Formula, System, Method, Remark, Total energy minus that of the polar structure [meV per 5-atom cell]
single-layer α-In₂Se₃-structured In₂S₂Se with atomic planes S/In/S/In/Se from the bottom up, "the polar form is the one with its fourfold metal below, in a form with sixfold metals and the middle anion centred (AbCaB), on its own relaxed lattice", r2SCAN+rVV10, not checked against measurements, 44.91
single-layer α-In₂Se₃-structured In₂SSe₂ with atomic planes S/In/Se/In/Se from the bottom up, "the polar form is the one with its fourfold metal below, in a form with sixfold metals and the middle anion off-centre, on the polar form's lattice", DFT-PBEsol, not checked against measurements, -40.00